formula & case & functional & minimum S–Rh separation [Å] & Bader-analysis charge state of the sulfur solute (negative = electrons gained) [e] & GB expansion along the plane normal, referenced to the clean GB [Å] \\
\hline
S at the Σ3 (112)[1-10] symmetric tilt grain boundary in fcc Rh & interstitial, 1.41 solute atoms per nm² & r2SCAN & 2.18 & -0.33 & 0.15 \\